{"compound": "In2PdF5", "space_group": "P4/mmm", "method": "MVS", "refractive index at 193 nm": 0.966, "extinction coefficient k at 193 nm": 1.317}
{"compound": "C2H2N2S2", "space_group": "Pbca", "system": "at 3 GPa", "method": "rVV10", "remark": "without LO-TO splitting", "highest optical phonon frequency at Γ [cm-1]": 3112}